Computed values

tetragonal Al3 Ru2 (space group I4/mmm), -0.75% [100] uniaxial strain / HSE06 / calculated electronic band gap: 0.00 eV
monoclinic Al1 Cu1 Hg1 Te3 (space group Cm) / r2SCAN / V/N: 29.9 A^3/atom
tetragonal Mn1 Ti1 W2 (space group P4/nmm), (001) biaxial strain, ε∥ = +2.4%, ε⊥ = 0 / MGGAC / power reflection coefficient at 589 nm: 55.14 % / optical constant n at 589 nm: 4.158 / optical extinction coefficient at a wavelength of 589 nm: 3.236 / optical constant n at 193 nm: 1.116 / optical extinction coefficient at a wavelength of 193 nm: 2.954
triclinic Cd6 S1 Se1 Te8 Zn4 (space group P1) / r2SCAN / V/N: 30.7 A^3/atom